DD-r2SCANH gives scheelite lutetium niobate a theoretical energy band gap of 6.18 eV.
GW (G0W0 from r2SCAN) predicts that BeCd3TeS3 [R3m] (on the lattice of BeHg3TeS3) has a theoretical energy band gap of 2.21 eV.
HSE gives CsClF6 [R-3m] (+2% uniaxial strain along [11-20], other dimensions held) a theoretical energy band gap of 4.65 eV.
GGA-PBEsol predicts that Na2Bi2O2SSe [P4mm] (+0.75% uniaxial strain along [001]) has a theoretical energy band gap of 0.91 eV.